β-Li3Sb (shear strain of +3.6% between the [110] and [001] directions) was studied in HSE06, where its mean distance to the nearest neighbour equals 2.771 Å, its shortest distance from Sb to its first shell of neighbours equals 2.769 Å and its longest distance from Sb to its first shell of neighbours equals 2.875 Å.